First-principles data

Sr3Mn2O5 in Cmmm by SevenNet-l3i5 (machine-learned potential) (remark: without LO-TO splitting) => ω_max(Γ) 400 cm-1
HfPd₈ intermetallic in I4/mmm by GGA-PBEsol (remark: without LO-TO splitting) => ω_max(Γ) 205 cm-1
1T-tin diselenide by r2SCAN+D3(BJ) (remark: without LO-TO splitting) => ω_max(Γ) 251 cm-1
CF₄ (carbon tetrafluoride) in C2/c, P = 8 GPa by PET-OMAD-S+D3(BJ) (machine-learned potential) (remark: without LO-TO splitting) => ω_max(Γ) 1293 cm-1
strontium telluride Sr₂Te₃ in P1̄ by PET-MAD-S 1.6 (machine-learned potential) (remark: without LO-TO splitting) => ω_max(Γ) 133 cm-1
cesium magnesium mercury arsenide CsMg₂Hg₂As₃ in Pmmm by PET-MAD-S 1.6 (machine-learned potential) (remark: without LO-TO splitting) => ω_max(Γ) 262 cm-1
PdGeSi in P4/nmm by MACE-MPA-0 (machine-learned potential) (remark: without LO-TO splitting) => ω_max(Γ) 233 cm-1
CsKInBi intermetallic in R3m by GGA-PBEsol (remark: without LO-TO splitting) => ω_max(Γ) 145 cm-1